First-principles data

The band of the scissor of GeH2 bonded to two Si (one mode per cell) at the reacting site before the step Cl* + H* → HCl(g) (with both atoms from the first of two neighbouring top atoms that aren't dimerised (SiH-Cl and GeH-H); each site atom also has an outer H) on otherwise H-terminated Si(001)-2×1 (A$_{cell}$ = 2.4 nm²) was studied in PBEsol (remark: not checked against measurements), where its infrared band strength per cell for out-of-plane polarisation equals 12 km/mol.

The band of the rock of CH3 bonded to N (the 3rd highest in wavenumber of 5 such; 2 modes per cell) at the reacting site after the step O-H* + SiMe2(NMe2)2 → O-SiMe(NMe2)2* + CH4 on α-cristobalite SiO2(101) with 4.9 single silanols per nm² (1.6 nm² cell) was studied in PBEsol (remark: not checked against measurements; the product may have lower forms; rough, from few k-points), where its integrated IR absorption intensity per cell, summed over both in-plane polarisations equals 18 km/mol.

Within PBEsol, the band of the Si-F stretch of F bonded to Si (mixed with the motion of the slab's own bonds; 9 modes per cell) on β-Si3N4(0001) with 6.0 F and 6.0 NH per nm² (A$_{cell}$ = 1.5 nm²) (remark: not checked against measurements; rough, from few k-points) is found to have an integrated IR absorption intensity per cell, summed over both in-plane polarisations of 540 km/mol.